Computed values

| formula | system | theory | remark | kinetic energy of the ZnBr along the normal (at 106.15 fs) [eV] | kinetic energy of the ZnBr along the normal (at 130.15 fs) [eV] | kinetic energy of the ZnBr along the normal (at 157.14 fs) [eV] | kinetic energy of the ZnBr along the normal (at 187.14 fs) [eV] |
|---|---|---|---|---|---|---|---|
| a-InGaZnO₄, initially bare, with O swapped for 2 Br at 0.9 nm⁻² | recoil ejection of ZnBr from the surface, Zn at z_top − 1.53 Å (z_top = highest atom), ZnBr kicked as one unit along the outward normal with its shared ligands, bonded to the surface via 2 Zn-O, 1 Zn-Br and 1 Br-Zn, A = 1.16 nm², T = 0 K, 12.58 eV recoil, single trajectory | r2SCAN molecular dynamics | a learned potential made the glass | 4.36 | 3.07 | 2.18 | 1.88 |